DFT results

We ran r²SCAN+rVV10 on BaS(100) on P(010) and found that its work of separation per unit area is 0.518 J m-2, its closest atomic contact across the interface is 3.30 Å and its interfacial dipole shift is -0.699 eV. When monoclinic MoTe2(001) on AlSb(110) is calculated with r²SCAN+rVV10 (remark: this method failed a lab check: work of separation), the work of separation per unit area is 0.129 J m-2. We ran r²SCAN+rVV10 on ZnAl2Te4(100) on CuInSe2(110) and found that its work of separation per unit area is 0.158 J m-2, its closest atomic contact across the interface is 3.07 Å and its interfacial dipole shift is -0.504 eV. When P63/mmc Ti(10-11) on P-31m InSiTe3(0001) is calculated with r²SCAN+rVV10 (remark: this method failed a lab check: work of separation), the work of separation per unit area is 2.41 J m-2. We ran r²SCAN+rVV10 on K(110) on AuZn(110) and found that its work of separation per unit area is 1.04 J m-2, its closest atomic contact across the interface is 3.03 Å and its Φ(K) − Φ(AuZn) is -2.62 eV. When GeF2(100) on polar orthorhombic ZrO2(100) is calculated with r²SCAN+rVV10, the work of separation per unit area is 0.910 J m-2, the closest atomic contact across the interface is 1.89 Å and the interfacial dipole shift is 0.128 eV. When a Pd(111) coating on PbWO4(001) (scheelite type) is calculated with r²SCAN+rVV10 (remark: this method failed a lab check: a work of adhesion's change between two substrates), the interface separation energy is 0.880 J m-2, the Wad (capped at 2γ_metal) is 0.876 J m-2 and the equilibrium contact angle is 122 °. We ran r²SCAN+rVV10 on Pt2B(0001) on ZnSb(010) (remark: this method failed a lab check: work of separation) and found that its work of separation per unit area is 2.41 J m-2. When Ca2AsI(10-14) on CdZnTe2(100) [zincblende (110)], coincidence cell 2 is calculated with r²SCAN+rVV10, the work of separation per unit area is 0.586 J m-2, the closest atomic contact across the interface is 2.64 Å and the interfacial dipole shift is -0.943 eV. When PtTe2(0001) on cubic GeTe(111) is calculated with r²SCAN+rVV10 (remark: this method failed a lab check: work of separation), the work of separation per unit area is 0.578 J m-2. We ran r²SCAN+rVV10 on SiB3(110) on SiS2(010) and found that its work of separation per unit area is 1.05 J m-2, its closest atomic contact across the interface is 1.89 Å and its interfacial dipole shift is 0.169 eV. When BP(110) on MgWO4(010) is calculated with r²SCAN+rVV10, the work of separation per unit area is 0.313 J m-2, the closest atomic contact across the interface is 1.48 Å and the interfacial dipole shift is 1.31 eV.